Computed values

[ωB97M-V/SMD//B3LYP-D4] breaking of a residual Si–Cl bond in SiO2 (modeled as a Si(OSiH3)3-Cl cluster) by HF2⁻ in water, 3 further explicit waters, etchant at 1 mol/L, associative path (remark: this method missed its lab check; the change with temperature is unreliable): ΔG‡ at 80 °C (maximum rise in G from the reactants or any prior minimum) = 51.3 kJ/mol, log₁₀(k_TST/s⁻¹) per bond (80 °C, [etchant] = 1 M) = 5.3
[RPBE//rev-vdW-DF2] the reaction SiHF* → SiF* + H* on Si-terminated C54-TiSi2(111) (remark: the surface itself rearranges): E_a from the adsorbed reactant = 0.58 eV
[ωB97M-V//ωB97X-D3(BJ)] gaseous Ir(MeCp)(CO)2, name: dicarbonyl(methylcyclopentadienyl)iridium: ΔE_relax (cation, neutral geometry → cation geometry) = -0.36 eV
[PBE0-D3(BJ)//ωB97X-D3(BJ)] gas-phase EI fragmentation pathway GeH3Br + e⁻ → GeH2Br + H⁺ + 2e⁻ (remark: not checked against measurements): thermochemical onset at 0 K = 16.98 eV
[r2SCAN+rVV10] free-standing (110) slab of monoclinic (P21/c) HfO2 with 8 cation layers, at +1.5% biaxial strain, bare (remark: not checked against measurements): σ_xx of the identically strained bulk (x ∥ 5.33 Å in-plane lattice vector, tensile > 0) = 4.22 GPa, bulk in-plane stress normal to the 5.33 Å cell axis at the film's strain (negative if compressive) = 6.50 GPa, magnitude of the in-plane shear component of the bulk stress tensor at the same strain (x along the 5.33 Å cell vector) = 0.01 GPa, longitudinal surface stress along the 5.33 Å edge of the surface cell (negative if compressive) = -1.49 N/m, surface stress in the in-plane direction orthogonal to the 5.33 Å edge of the surface cell (positive values tensile) = 1.56 N/m, absolute shear surface stress along the 5.33 Å lattice vector = 0.15 N/m
[DD-PBE0 on HSE06 geometries] sapphire (Al2O3), defect pair of interstitial H and a missing Al atom (H_i–V_Al), charge -1, spin 1/2, about C1 symmetry, nucleus: Al with 6 O at 1.84 to 1.99 Å, 1.87 Å from the atom with the most spin (remark: the isotropic part lacks core polarization): isotropic ²⁷Al HFCC = -20.0 MHz, ²⁷Al dipolar hyperfine coupling b (A_∥ = a_iso + 2b) = 1.34 MHz
[HSE06 (partly with r2SCAN force constants) + T-matrix and Boltzmann transport] zinc-blende AlAs (F-43m), Zr on Al's site, charge +1, no free-carrier scattering, 1e20 defects/cm³ (remark: the same calculation in r2SCAN missed its lab check on dopants that give free carriers; the defect's scattering is probably a little low): mean inverse phonon lifetime at 0.5 THz from defect-induced force-constant changes alone = 0.045 ns⁻¹, mean inverse phonon lifetime at 1 THz from defect-induced force-constant changes alone = 0.84 ns⁻¹, mean inverse phonon lifetime at 1.5 THz from defect-induced force-constant changes alone = 5.8 ns⁻¹, mean inverse phonon lifetime at 2 THz from defect-induced force-constant changes alone = 35 ns⁻¹, mean inverse phonon lifetime at 3 THz from defect-induced force-constant changes alone = 71 ns⁻¹, mean inverse phonon lifetime at 4 THz from defect-induced force-constant changes alone = 46 ns⁻¹
[RPBE//rev-vdW-DF2] cyclo-[C(CH2CH3)CH2CH2CH2CH2] on Si-terminated CoSi2(111) (remark: the same calculation in rev-vdW-DF2 missed its lab check): energy of formation from CH4(g) and H2(g) = 6.71 eV
[HSE06-D3(BJ)//r2SCAN+rVV10] amorphous InGaZnO4 with 6.9×10¹⁴ OH/cm², reaction O-GaEt2* + H2O → O-GaEt(OH)* + C2H6 (co-reactant's ligand exchange; following O-H* + GaEt3 → O-GaEt2* + C2H6; the grafted Ga is bonded to two O of the surface), 1.16 nm² cell (remark: r2SCAN+rVV10 missed its lab check on barriers; a lower path may exist; one patch of a glass that a learned potential made): transition-state energy relative to the separated reactants = 0.55 eV, E_a,rev (from adsorbed products) = 1.62 eV
[ωB97M-V with measured sublimation enthalpies] reaction IrF6(g) + 3 chd(g) → Ir(s) + 3 C6H6(g) + 6 HF(g), chd: 1,3-cyclohexadiene (remark: this method missed its lab check): reaction enthalpy ΔH at T = 298 K = -8.19 eV
[detailed balance with unit sticking on r2SCAN+rVV10//rev-vdW-DF2] SiI3CH2CHCH2 adsorbed on the Co/Si-terminated CoSi(100) surface (remark: the same calculation in rev-vdW-DF2 missed its lab check on binding energies; the slab's lower magnetic state isn't used): log10 k_des(200 °C) in s⁻¹ = -7.8, log10 k_des(300 °C) in s⁻¹ = -3.0, log10 k_des(400 °C) in s⁻¹ = 0.3
[PBEsol + Boltzmann transport with a constant relaxation time] Ca3Rh8B6 (Fmmm), r2SCAN structure, axes a < b < c (remark: the same calculation in r2SCAN missed its lab check on Hall coefficients for a constant mean free path): ordinary Hall coefficient R_0 at 295 K in a weak field parallel to a (negative for electron-like carriers) = 6.46 ×10⁻¹⁰ m³/C, ordinary Hall coefficient R_0 at 295 K in a weak field parallel to b (negative for electron-like carriers) = 1.74 ×10⁻¹⁰ m³/C, normal Hall coefficient at 295 K in a weak magnetic field parallel to c (negative for n-type conduction) = 3.67 ×10⁻¹⁰ m³/C, ordinary Hall coefficient R_0 in the weak-field limit at 295 K, averaged over directions (negative for electron-like carriers) = 3.96 ×10⁻¹⁰ m³/C
[DLPNO-CCSD(T)/CBS//B3LYP-D4 plus ωB97M-V/SMD solvation] acid hydrolysis of the Si–O bond in the SiO2 cluster model SiF3-OSiH3 by aqueous H3O⁺, 3 further explicit waters, etchant at 1 mol/L, associative path (remark: this method missed its lab check; probably too high, as the hydronium must stay beside the bond): Gibbs free energy of the third intermediate (adduct) relative to the separated reactants at 25 °C = 68.2 kJ/mol, free energy of the Si–O bond-breaking transition state TS4 relative to the isolated reactants at 25 °C = 72.5 kJ/mol, Gibbs free energy of the product complex relative to the separated reactants at 25 °C = 60.8 kJ/mol
[r²SCAN] HfSi (#62), off-center Cl on Hf's site (remark: not checked against measurements): formation energy relative to the most stable Cl site in the extreme Hf-rich limit, where a native defect has zero formation energy = 6.15 eV, formation energy relative to the most stable Cl site in the extreme Si-rich limit, where a native defect has zero formation energy = 0.00 eV, formation energy relative to the most stable Cl site, at the midpoint of the chemical potential range = 2.22 eV
[r²SCAN] Ta2N (#162), interstitial H (H_i), another low site, H next to 6 Ta and 2 N, 2.14 Å from the nearest ideal Ta site (remark: rough, from a coarse k-mesh): defect relaxation volume = 1.0 Å^3
[LAK + Boltzmann transport with a constant mean free path] Ni3Ti-type ZrPt3, r2SCAN structure (remark: not checked against measurements): transverse Lorentz-force magnetoresistance Δρ/ρ (mean over three axes, B × MFP = 100 T nm) = 1.5 %, transverse Lorentz-force magnetoresistance Δρ/ρ (mean over three axes, B × MFP = 1000 T nm) = 61 %, orbital contribution to the longitudinal magnetoresistance at Bλ = 100 T nm, averaged over x, y and z = 0.32 %, orbital contribution to the longitudinal magnetoresistance at Bλ = 1000 T nm, averaged over x, y and z = 6.1 %
[HSE] A-La2O3, interstitial Cl (Cl_i) (remark: a lower state may be missing; r2SCAN misplaces the host's 4f levels; the host's gap may be too narrow; the guest may have taken a host atom's site; this method missed its lab check): (+1/+2) thermodynamic transition level above the valence band edge = 0.50 eV, (+1/+2) thermodynamic transition level below the conduction band edge = 4.77 eV
[r2SCAN+rVV10//rev-vdW-DF2] MoO2Cl2(ads) → MoOCl2(ads) + O(ads) on tetragonal MoSi2(110) (Mo/Si termination) (remark: the same calculation in rev-vdW-DF2 missed its lab check; it probably has a faster way to split): E_a from the adsorbed reactant = 0.31 eV, transition-state energy referenced to the vapor-phase reactant = -3.62 eV
[r2SCAN+rVV10] pseudomorphic Fe film on Pt(111), 1 monolayer (remark: the slab's magnetism may be an artefact): E_vac − E_F = 4.69 eV, minimum first-layer–substrate Pt distance = 2.59 Å, Bader charge per atom in the first layer = 0.36 e, unsigned Hirshfeld spin moment per atom in the outermost layer = 3.16 μ_B, d-band center (ε_d) of the topmost layer relative to E_F = -1.44 eV
[PBEsol on r2SCAN+rVV10 geometries] polar o-phase (Pca21) Hf0.5Zr0.5O2 (001) film with 6 layers of metal ions and vacuum on both sides, polar axis c, Hf and Zr in alternate planes, with 2 H2O taken up on each face per 26 Å² cell, faces named by its polarization as cut (remark: not checked against measurements): E(parent bulk) − E(monoclinic P21/c bulk) = 55.8 meV per cation
[r²SCAN] amorphous oxide of In and Ga in the atomic ratio 1:2, Ga atom (bonded to 6 O; 2.85 Å from the defect) at interstitial H (charge -1; as H on metal; nearest metals Ga at 1.8 Å, In at 1.9 Å, In at 2.7 Å, Ga at 2.9 Å and Ga at 3.4 Å) (remark: such values missed their lab check; a learned potential made the glass; usually not the lowest form at this charge): ⁷¹Ga quadrupolar coupling constant C_Q = 29.2 MHz, electric-field-gradient (EFG) asymmetry η = 0.14
[r2SCAN-D4/SMD//B3LYP-D4 with no outer waters and a literature proton hydration energy] aqueous half-reaction [Ru(NH3)4(H2O)2]³⁺ + e⁻ ⇌ [Ru(NH3)4(H2O)2]²⁺ (remark: the same calculation in ωB97M-V/SMD missed its lab check; the method's mean absolute error on like measurements is 0.26 V): E°_red (vs. SHE) = 0.05 V
[GGA-PBEsol] orthorhombic NiSi (#62), defect pair of a missing Ni atom and Mn substituting for Ni (VNi–MnNi), in the lowest form on its migration path (remark: a rival form or path lies close; not checked against measurements): lowest eigenvalue of the elastic dipole tensor (positive for lattice expansion) = -7.5 eV, second-largest principal component of the elastic dipole tensor (positive if the defect expands the lattice) = -4.5 eV, elastic dipole tensor, max. principal value (> 0 for expansion) = -1.8 eV
[B2GP-PLYP-D3(BJ)//ωB97X-D3(BJ)] gas-phase dissociative ionization e⁻ + SiMe(CF3) → SiMe + CF3⁺ + 2 e⁻ (remark: not checked against measurements): thermochemical onset at 0 K = 12.12 eV